DFT results

At the HSE06 level, TaBiV2O10 in Amm2 shows a computed band-gap energy of 2.4 eV.